GaSn3Zr5 (P6_3/mcm, No. 193); DFT (r2SCAN); enthalpy of formation -0.72 eV/atom
CoHf4N2 (Cmcm, No. 63); r²SCAN, with independent particles; extinction coefficient k of the film at 193 nm 1.84; film RI at 193 nm 2.06
Y2Te4O11 (C2/c); r²SCANh; calculated energy band gap 4.61 eV
Bi4InTe7 (P-3m1, No. 164); r²SCAN+rVV10, from the Fermi surface; direction-averaged plasma frequency 1.12 eV